monoclinic PdSnS4 (C2/m); vdW-DF2; formation energy -0.35 eV per atom